Calculated properties

[r2SCAN meta-GGA] AlIn4P3Sb2 (space group I-4m2): unit-cell parameter a = 4.315 Å, cell parameter along the c axis = 30.30 Å, ρ = 4.843 g/cm^3, average nearest-neighbor distance = 2.605 Å
[DFT (PBEsol)] Li2TiF6 (lithium hexafluorotitanate) (space group P42/mnm), P = 6 GPa: unit-cell parameter a = 4.505 Å, cell parameter along the c axis = 8.642 Å, ρ = 3.328 g/cm^3, average nearest-neighbor distance = 1.877 Å, minimum first-shell distance around F = 1.862 Å, largest F–ligand distance in the first coordination shell = 1.990 Å [lab value: Li2TiF6 (trirutile, P42/mnm) at ambient pressure: a = 4.63 Å]
[HSE06 hybrid DFT] La4PtO8 (space group Cmmm), at 3 GPa: unit-cell parameter a = 5.460 Å, lattice parameter b = 12.55 Å, cell parameter along the c axis = 5.338 Å, ρ = 7.979 g/cm^3, average nearest-neighbor distance = 2.122 Å, minimum first-shell distance around O = 1.954 Å
[HSE06 hybrid DFT] Mg2STe3Zn2 (space group R3m): unit-cell parameter a = 4.317 Å, cell parameter along the c axis = 42.77 Å, ρ = 4.287 g/cm^3, average nearest-neighbor distance = 2.594 Å